Calculations on neutral Sc on the Cu site in orthorhombic Sc2ZrNiCu2Al3 (space group Amm2, no. 38) (supercell size: 36 atoms, reference: pure elements) with DFT (PBEsol) yield a formation energy of 2.44 eV.

Calculations on Mn substituting for Nb (5-fold site) in γ-Nb4N3 (space group I4/mmm) (1 in 20) with r²SCAN+rVV10 yield a substitution energy of 1.22 eV.

With BEEF-vdW, we obtain for Cl replacing Br (site 2 of 2) in monoclinic CaH2PbO2Br2 (space group Cm, no. 8) (sublattice concentration 1/8) a theoretical widest gap near the Fermi level of 3.407 eV and a theoretical gap between filled and empty levels of 3.407 eV.

Calculations on tetragonal BeGaAlSe4 (space group I-4, no. 82) with r²SCANh yield a theoretical widest gap near the Fermi level of 2.901 eV and a theoretical gap between filled and empty levels of 2.901 eV.

With N12-SX, we obtain for a (0001) film of Ga2PAs (about 13 Å thick) a theoretical band gap of 0.00 eV.

Calculations on Bi substituting for Sb in BaInSb (space group Pnma) (1 in 8) with MACE-MPA-0 (machine-learned potential) yield a substitution energy of 0.28 eV.

Calculations on the (0 1 0) monoclinic InBiS2 surface (space group C2/m, no. 12) (d_slab = 3.7 Å) with DFT (r2SCAN) yield an electron affinity of 4.67 eV.

Calculations on a neutral Al vacancy defect in orthorhombic MnCrAlO4 (space group Imma, no. 74) (28-atom supercell) with DD-r²SCANH yield a theoretical widest gap near the Fermi level of 2.024 eV, a theoretical gap between filled and empty levels of 0.648 eV, a net spin moment of the cell of 11 μB and a largest spin moment on one atom of 4.220 μB.

With rev-vdW-DF2, we obtain for Se substituting for Sb (site 2 of 8) in InGa4Al3Sb8 (space group Cm) (1 in 24) (remark: doubtful: it includes the strain energy of another functional's geometry) a substitution energy of -0.72 eV.

With HLE16, we obtain for the (11-20) rhombohedral In2Al3P3Sb2 surface (space group R3m, no. 160) (d_slab = 6.2 Å) an electron affinity of 5.22 eV.

Calculations on a (010) thin film of niobium hemicarbide (thickness t ≈ 8 Å) with rev-vdW-DF2 yield a density of states within about 0.2 eV of the Fermi level of 0.708 states/eV per atom.

With EAM (force field), we obtain for rhombohedral AgAl6 (space group R-3m, no. 166) a volume of 16.6 Å³ per atom.

Calculations on the (0 0 1) tetragonal PtPd4Cu4 surface (space group I4/mmm, no. 139) (d_slab = 5.6 Å) with DFT (r2SCAN) yield a work function of 4.94 eV.

With TM, we obtain for the (010) surface of Sc3BiS6 (space group P21/m) (5.6 Å film) an ionization potential of 6.24 eV.

Calculations on Cd replacing Zn in hexagonal MgAgZn (space group P-6m2, no. 187) (sublattice concentration 1/12) with DFT (r2SCAN) yield a density of states within about 0.4 eV of the Fermi level of 0.254 states/eV per atom.

Calculations on the (1 1 0) cubic RuRhZnSn surface (space group F-43m, no. 216) (d_slab = 8.7 Å) with HISS+SOC (remark: doubtful) yield a density of states within about 0.2 eV of the Fermi level of 0.305 states/eV per atom.